Computed values

r²SCAN+rVV10 run on ZnAl₂Te₂Se₂ (P1) finished: electron mass (at 22° from b) = 0.20 m_e, electron mass (at 22° from a) = 0.21 m_e, electron mass (at 5° from the normal to the ab plane) = 0.74 m_e
r²SCAN+U run on Ac2NiSnO6 (P21/c) finished: volume = 13.5 Å³ per atom
DFT-r2SCAN run on Y4Au9Al13 (P-6m2) (remark: metallic, and in good metals electrons carry most of the heat) finished: bulk over shear modulus = 2.68, longitudinal sound speed = 4.52 km/s, transverse sound speed = 2.25 km/s, mean sound speed = 2.53 km/s, Debye temperature = 284 K, minimum lattice thermal conductivity = 0.71 W/(m K)
r²SCAN+U run on CeO (Fm-3m) finished: states at the Fermi level = 0.47 per eV per atom
DFT-r2SCAN run on ScPtAu₂ (I4/mmm) finished: shear modulus = 41.4 GPa, Young's modulus = 114 GPa, Poisson ratio = 0.38, density = 15.4 g/cm³, hydrostatic bulk modulus = 160 GPa, universal anisotropy index = 1.9
DFT-r2SCAN run on ZrAgZn (P6₃/mmc) finished: formation energy = -0.19 eV per atom
DFT-HSE06 run on Tl2Pt5S6 (P21/c) finished: computed least direct gap = 1.92 eV, computed band gap with spin-orbit coupling = 1.50 eV, computed least direct gap with spin-orbit coupling = 1.65 eV
DFT-r2SCAN run on Rb₂Pb(SeO₃)₂ (R3̄m) finished: volume = 19.0 Å³ per atom